DFT results

When the initial uptake of MoCl5 after the inhibitor bis(dimethylamino)dimethylsilane (100 Pa; a full layer wherever it stays) on amorphous WO₃ (a proxy for native W oxide) versus amorphous SiO₂ at OH surface densities of 4.1 and 4.1 nm⁻² respectively (10 Pa precursor partial pressure) is calculated with transition-state theory on rev-vdW-DF2//r²SCAN+rVV10 (no better than guessing on published processes) (remark: this method missed its lab check on sticking probabilities; first steps on ideal surfaces, not a film's selectivity; one patch of a glass that a learned potential made; the slab has a lower form; this approach missed its lab check on selectivity; uptake on oxidised W may be too high), the log10 of the uptake rate on oxidised W over that on SiO2 (250 °C) is 7.7.